Calculated properties

Task: estimate the LAK result for a nanosheet of Pb₄S₃O (remark: doubtful: it includes the strain energy of another functional's geometry).
Answer: E_mix (reference: PbO and PbS sheets of the same type) 113.8 meV/atom

Q: What does rev-vdW-DF2 give for a nanosheet of monoclinic Ti₂ZrHf₂S₁₀ in #5 (1L) (remark: doubtful: it includes the strain energy of another functional's geometry)?
A: The enthalpy of formation is -1.58 eV/atom.

Task: estimate the GGA-PBEsol result for orthorhombic InNi₂ZrMg in #65.
Answer: lattice parameter along the a axis 9.636 angstrom, lattice constant b 10.07 angstrom, lattice parameter c 3.390 angstrom, density ρ 7.021 g/cm^3, mean nearest-neighbor separation 2.577 angstrom and average distance from Mg to its 6 nearest neighbors 2.692 angstrom

Task: estimate the GGA-PBEsol result for neutral Ca on the Y site (3-fold site) in hexagonal Y₂Ca₂CAs₂ in #187 (28-site supercell) (remark: doubtful).
Answer: density of electronic states g(E) within roughly 0.4 eV on either side of the Fermi level 0.221 states/eV per atom

Task: estimate the RPBE result for the rhombohedral Cd₃MgSSe₃ (112̄0) surface in #160 (slab thickness = 8.5 Å).
Answer: EA 3.80 eV

Q: What does PET-OMat-S (machine-learned potential) give for the (111) surface of PdPt3 in Pm-3m (11.4 Å film)?
A: The surface formation energy is 1.46 J/m^2.

Task: estimate the GGA-PBEsol result for a neutral Cd vacancy (site 2 of 3) in trigonal ordered Cd₀.₇₅Zn₀.₂₅S in #156 (32-site supercell).
Answer: average outward relaxation of the first-neighbor shell around the defect -0.160 angstrom and displacement d_max of the most displaced host atom 0.204 angstrom

Q: What does GGA-PBEsol give for a neutral Ge vacancy in tetragonal Ge in #141 (32-atom supercell at +1% (001) epitaxial strain)?
A: The density of electronic states g(E) within roughly 0.4 eV on either side of the Fermi level is 0.232 states/eV per atom.